First-principles data

1. Zn₂AlO₂N in Cmc2₁, Mn(Al): derived from HSE06, and from the study of a defect (r²SCAN, against HSE06's band edges) distance of the Mn acceptor transition level from the nearest band edge 0.13 eV